Simulation summary

We ran r2SCAN+rVV10 on the Ti₃Ge (101) surface (I-4) and found that its surface energy per unit area is 2.11 J m-2.
We ran r2SCAN on Al₁₀Sr₅Si₁₄O₄₈ (P1) and found that its E_form is -3.19 eV per atom.
When a neutral Se vacancy in Pd₃K₂Se₄ (Fddd) (Se-rich chemical potentials) is calculated with r2SCAN+rVV10, the formation energy E_f is 2.13 eV.
When LiNbO3-type lithium osmate (R3c) is calculated with r2SCAN, the ρ_calc is 8.31 g cm⁻³, the decomposition energy (negative if stable) is -34 meV per atom and the cohesive energy is 5.14 eV per atom.